Computed values

Ag [Fm-3m], Os on Ag's site at the intrinsic stacking fault on (111)
functional: RPBE on r2SCAN geometries
remark: not checked against measurements; this method finds another magnetic state
segregation energy at the site closest to the fault plane (negative = bound): 0.044 eV
ΔE_seg (most favorable site near the fault, negative = segregation favored): 0.002 eV

Si in place of one N atom 2.1 Å below the TiN(100) surface
functional: rev-vdW-DF2
remark: this method missed its lab check on pure metals; reference state: run without spin, though it may be magnetic
segregation energy relative to the equivalent site 4.3 Å below the surface (negative if this site is favored): -0.29 eV